First-principles data

Calculations on the (11-20) surface of SnGe (space group P63mc) (4.3 Å film, hydrogen-capped) with PW91 yield a surface energy referenced to the bulk and molecular H2 of 0.285 J m-2. With r2SCAN+D4, we obtain for the (101) surface of bct C (space group I4/mmm) (4.3 Å film, hydrogen-capped) (remark: doubtful: it includes the strain energy of another functional's geometry) a surface energy referenced to the bulk and molecular H2 of -0.477 J m-2. With DFT (LDA), we obtain for the (100) surface of SiGe5 (space group I-4m2) (4.0 Å film, hydrogen-capped) a surface energy referenced to the bulk and molecular H2 of 0.121 J m-2. With DFT-PBEsol, we obtain for the orthorhombic Sn2SiGe3(100) surface (space group Imm2) (H-capped slab of thickness 4.2 Å) a surface energy referenced to the bulk and molecular H2 of 0.339 J m-2. With revPBE, we obtain for the diamond cubic Sn(001) surface (H-capped slab of thickness 8.3 Å) a surface energy referenced to the bulk and molecular H2 of 0.555 J m-2. With DFT-PBE, we obtain for the R8 Ge(11-20) surface (H-capped slab of thickness 12.5 Å) a surface energy referenced to the bulk and molecular H2 of 0.475 J m-2. Calculations on the (11-20) surface of R8 Si (space group R-3) (11.7 Å film, hydrogen-capped) with PET-OMAD-S (machine-learned potential) yield a surface energy referenced to the bulk and molecular H2 of 0.167 J m-2. Calculations on the 3C-SiC(110) surface (H-capped slab of thickness 15.4 Å) with DFT-PBE (remark: doubtful: it includes the strain energy of another functional's geometry) yield a surface energy referenced to the bulk and molecular H2 of -0.064 J m-2.